Calculated properties

## V_O–F complex near the a-HfO2/a-In3GaZn2O8 interface, d_int = 1.2 Å (in a-In3GaZn2O8, from interface #1)
HSE06 results
remark: one site in one model; the defect moves or rebonds away from this site; a lower structure may be missing; not checked against measurements
binding energy (positive if bound) relative to interstitial F 5.4 Å into the amorphous In3GaZn2O8 (Fermi level at the VBM of amorphous In3GaZn2O8): 1.99 eV
binding energy (positive if bound) relative to interstitial F 5.4 Å into the amorphous In3GaZn2O8 (Fermi level at mid-gap of amorphous In3GaZn2O8): 1.99 eV